Calculated properties

GGA-PBEsol gives the (100) surface plane of HfOSi in #129 (6.5 Å slab) an average nearest-neighbor distance ⟨dNN⟩ of 2.208 Å, a distance between the top and bottom atomic planes of the slab of 5.428 Å and a shortest interatomic distance of 2.003 Å.
GGA-PBEsol gives the (0001) surface plane of As2Cd2Sr in #164 (22.0 Å slab) an average nearest-neighbor distance ⟨dNN⟩ of 2.768 Å, a distance between the top and bottom atomic planes of the slab of 19.66 Å and a shortest interatomic distance of 2.614 Å.
GGA-PBE gives the (001) surface of NaBiO2 in C2/c (7.2 Å film) an average nearest-neighbor distance ⟨dNN⟩ of 2.217 Å, a distance between the top and bottom atomic planes of the slab of 4.902 Å and a shortest interatomic distance of 2.058 Å.
GGA-PBE predicts that the (11-20) surface plane of FPPb2 in #166 (4.2 Å slab) has an average nearest-neighbor distance ⟨dNN⟩ of 2.459 Å, a distance between the top and bottom atomic planes of the slab of 2.405 Å and a shortest interatomic distance of 2.368 Å.
rev-vdW-DF2 gives a sheet of orthorhombic GeSe (2-layer-thick film) an average nearest-neighbor distance ⟨dNN⟩ of 2.559 Å, a separation of the outermost nuclei along the surface normal of 8.146 Å and an average spacing between adjacent layers of 5.546 Å.
GGA-PBEsol predicts that the (11-20) surface plane of w-BN in #186 (6.4 Å slab) has an average nearest-neighbor distance ⟨dNN⟩ of 1.491 Å, a distance between the top and bottom atomic planes of the slab of 5.012 Å and a shortest interatomic distance of 1.413 Å.
GGA-PBEsol gives the (100) surface plane of LaSbTe in #129 (8.7 Å slab) an average nearest-neighbor distance ⟨dNN⟩ of 3.039 Å, a distance between the top and bottom atomic planes of the slab of 7.161 Å and a shortest interatomic distance of 2.927 Å.
GGA-PBE predicts that the (100) surface plane of GeSc2Te4 in #119 (8.9 Å slab) has an average nearest-neighbor distance ⟨dNN⟩ of 2.812 Å, a distance between the top and bottom atomic planes of the slab of 6.943 Å and a shortest interatomic distance of 2.713 Å.
GGA-PBEsol gives a (001) film of NiSi (roughly 11 Å in thickness, outermost Ni sites occupied by Co) an average nearest-neighbor distance ⟨dNN⟩ of 2.245 Å, a separation of the outermost nuclei along the surface normal of 9.372 Å and a first-neighbor distance from a substitutional site to the film's host atoms of 2.209 Å.
GGA-PBE predicts that a (110) film of CoGa (roughly 12 Å in thickness, outermost Ga sites occupied by Al) has an average nearest-neighbor distance ⟨dNN⟩ of 2.454 Å, a separation of the outermost nuclei along the surface normal of 10.38 Å and a first-neighbor distance from a substitutional site to the film's host atoms of 2.512 Å.
GGA-PBEsol predicts that the (001) surface plane of BrKO4 in #88 (9.8 Å slab) has an average nearest-neighbor distance ⟨dNN⟩ of 1.846 Å and a distance between the top and bottom atomic planes of the slab of 8.438 Å.
GGA-PBEsol predicts that the (10-10) surface plane of wurtzite AlP (6.7 Å slab) has an average nearest-neighbor distance ⟨dNN⟩ of 2.304 Å, a distance between the top and bottom atomic planes of the slab of 4.876 Å and a shortest interatomic distance of 2.264 Å.
GGA-PBEsol predicts that the (010) surface plane of ordered Zr0.5Ti0.5Si2 in #38 (7.2 Å slab) has an average nearest-neighbor distance ⟨dNN⟩ of 2.491 Å, a distance between the top and bottom atomic planes of the slab of 5.936 Å and a shortest interatomic distance of 2.377 Å.
GGA-PBE predicts that the (001) surface plane of CuP2 in #14 (13.9 Å slab) has an average nearest-neighbor distance ⟨dNN⟩ of 2.224 Å, a distance between the top and bottom atomic planes of the slab of 12.84 Å and a shortest interatomic distance of 2.159 Å.
GGA-PBEsol gives the (110) surface of zircon-type LuVO4 in I41/amd (9.9 Å film) an average nearest-neighbor distance ⟨dNN⟩ of 1.789 Å, a distance between the top and bottom atomic planes of the slab of 9.344 Å and a shortest interatomic distance of 1.698 Å.
r²SCAN gives the (10-10) surface plane of InN (15.3 Å slab) an average nearest-neighbor distance ⟨dNN⟩ of 2.122 Å, a distance between the top and bottom atomic planes of the slab of 13.30 Å and a shortest interatomic distance of 2.041 Å.
r²SCAN predicts that the (11-20) surface plane of KS2Y in #166 (10.1 Å slab) has an average nearest-neighbor distance ⟨dNN⟩ of 2.788 Å, a distance between the top and bottom atomic planes of the slab of 8.514 Å and a shortest interatomic distance of 2.605 Å.
GGA-PBEsol gives a (110) film of CuGa2 (roughly 10 Å in thickness, outermost Ga sites occupied by Co) an average nearest-neighbor distance ⟨dNN⟩ of 2.363 Å, a separation of the outermost nuclei along the surface normal of 8.406 Å and a first-neighbor distance from a substitutional site to the film's host atoms of 2.402 Å.
GGA-PBE predicts that the (100) surface of tetragonal YOCl in P4/nmm (3.9 Å film) has an average nearest-neighbor distance ⟨dNN⟩ of 2.404 Å, a distance between the top and bottom atomic planes of the slab of 2.914 Å and a shortest interatomic distance of 2.167 Å.
GGA-PBEsol gives the (100) surface of NbGeSb in P4/nmm (3.7 Å film) an average nearest-neighbor distance ⟨dNN⟩ of 2.651 Å, a distance between the top and bottom atomic planes of the slab of 1.890 Å and a shortest interatomic distance of 2.588 Å.
r²SCAN predicts that the (11-20) surface of AgCu in R-3m (5.5 Å film) has an average nearest-neighbor distance ⟨dNN⟩ of 2.563 Å, a distance between the top and bottom atomic planes of the slab of 4.245 Å and a shortest interatomic distance of 2.516 Å.
r²SCAN gives the (110) surface plane of rock salt INa (11.3 Å slab) an average nearest-neighbor distance ⟨dNN⟩ of 3.139 Å, a distance between the top and bottom atomic planes of the slab of 9.231 Å and a shortest interatomic distance of 3.072 Å.
GGA-PBE gives the (11-20) surface plane of ordered Ga0.25Al0.75P0.5Sb0.5 in #160 (6.2 Å slab) an average nearest-neighbor distance ⟨dNN⟩ of 2.483 Å, a distance between the top and bottom atomic planes of the slab of 5.040 Å and a shortest interatomic distance of 2.338 Å.
GGA-PBEsol predicts that the (100) surface plane of AlN3Nb2 in #12 (4.7 Å slab) has an average nearest-neighbor distance ⟨dNN⟩ of 2.088 Å, a distance between the top and bottom atomic planes of the slab of 3.307 Å and a shortest interatomic distance of 2.020 Å.